{"compound": "LaAgO3", "space_group": "Ama2", "system": "on the lattice of LaCuO3", "method": "r²SCAN", "remark": "without LO-TO splitting", "highest zone-center phonon [cm-1]": 677}
{"compound": "V2Zn5In", "space_group": "No. 21", "method": "PET-OMat-S (machine-learned potential)", "remark": "without LO-TO splitting", "highest zone-center phonon [cm-1]": 221}
{"compound": "BeMg3SeTeS2", "space_group": "No. 8", "system": "-0.8% [010] uniaxial strain", "method": "r²SCAN", "remark": "without LO-TO splitting", "highest zone-center phonon [cm-1]": 487}
{"compound": "Hf3S2Se2Te2", "space_group": "No. 156", "system": "(0001) in-plane biaxial strain of -0.75%", "method": "r2SCAN+D3(BJ)", "remark": "without LO-TO splitting", "highest zone-center phonon [cm-1]": 299}
{"compound": "ordered Ba0.5Ca0.5AgZn", "space_group": "No. 164", "method": "r²SCAN", "remark": "without LO-TO splitting", "highest zone-center phonon [cm-1]": 177}
{"compound": "HfRuI6", "space_group": "P-31m", "system": "+0.75% biaxial strain in the (0001) plane", "method": "PET-MAD-S 1.6+D3(BJ) (machine-learned potential)", "remark": "without LO-TO splitting", "highest zone-center phonon [cm-1]": 197}
{"compound": "NiSe2", "space_group": "No. 164", "system": "(0001) in-plane biaxial strain of -2.4%", "method": "vdW-DF-cx", "remark": "without LO-TO splitting", "highest zone-center phonon [cm-1]": 271}
{"compound": "ordered InP0.75As0.25", "space_group": "No. 156", "system": "+2.4% [0001] uniaxial strain", "method": "GGA-PBEsol", "remark": "without LO-TO splitting", "highest zone-center phonon [cm-1]": 315}
{"compound": "TiRh2Al", "space_group": "No. 139", "method": "GGA-PBEsol", "remark": "without LO-TO splitting", "highest zone-center phonon [cm-1]": 329}
{"compound": "GaAl2P3", "space_group": "No. 156", "system": "at p = 2 GPa", "method": "GGA-PBEsol", "remark": "without LO-TO splitting", "highest zone-center phonon [cm-1]": 453}
{"compound": "Rb2InLuS4", "space_group": "P2/m", "system": "on the lattice of Rb2InScS4", "method": "GGA-PBEsol", "remark": "without LO-TO splitting", "highest zone-center phonon [cm-1]": 294}
{"compound": "SbSe2S3F", "space_group": "P1", "method": "rVV10", "remark": "without LO-TO splitting", "highest zone-center phonon [cm-1]": 402}
{"compound": "Sr2CaGaN3", "space_group": "No. 123", "system": "[110]–[001] shear strain: +3.6%", "method": "PET-OMat-S (machine-learned potential)", "remark": "without LO-TO splitting", "highest zone-center phonon [cm-1]": 769}
{"compound": "Ba2PbF6", "space_group": "No. 71", "system": "(010) in-plane biaxial strain of +1.6%", "method": "GGA-PBEsol", "remark": "without LO-TO splitting", "highest zone-center phonon [cm-1]": 304}
{"compound": "GeTiO4", "space_group": "Cc", "system": "-2% biaxial strain in the (100) plane", "method": "r²SCAN", "remark": "without LO-TO splitting", "highest zone-center phonon [cm-1]": 1022}
{"compound": "RbAsH2", "space_group": "No. 8", "system": "fixed CsAsH2 cell", "method": "r²SCAN", "remark": "without LO-TO splitting", "highest zone-center phonon [cm-1]": 2143}